compound & symmetry & case & method & direction-averaged surface stress (tensile positive) [N/m] \\
\hline
SmIrSb & Pnma & (100) surface, ending in Sm over Sb & r2SCAN & 1.2 \\
rubidium tetrafluoroaluminate (RbAlF4) & P4/mbm & (001) surface, outermost layer half a plane of Rb, subsurface F & r2SCAN & -0.6 \\
PdGeSeS2(100) & C2/m & outermost layer S, subsurface S and Pd & r²SCAN+rVV10 & 0.0 \\
indium sesquiselenide (In2Se3) & Cc & (010) surface, outermost layer InSe2, subsurface Se & r²SCAN+rVV10 & -0.2 \\
Sn6NiDy2(001) & Cmmm & outermost layer half a plane of Dy2Sn2, subsurface NiSn4 & r2SCAN & 0.7 \\
SnSrBa(001) & Pnma & outermost layer Ba, subsurface Sn & r2SCAN & 0.1 \\
ZnPd5Se(100) & P4/mmm & outermost layer half a plane of Pd2Zn, subsurface Pd3Se & r2SCAN & 1.0 \\
CuTlSe(100) & P4/nmm & outermost layer half a plane of CuTlSe, subsurface CuTlSe & r²SCAN+rVV10 & 0.1 \\
SrMg4Pd & Pmma & (100) surface, ending in half a plane of Mg over Mg and SrMgPd & r2SCAN & 0.4 \\
Ca2PN3(001) & Cmce & outermost layer N, subsurface Ca & r2SCAN & 1.7 \\
cubic LaTiO3 & Pm-3m & (210) surface, ending in half a plane of TiO2 over LaO & r2SCAN & 0.5 \\
CaCu2Si2 & I4/mmm & (101) surface, ending in half a plane of Ca over Cu & r2SCAN & 0.5 \\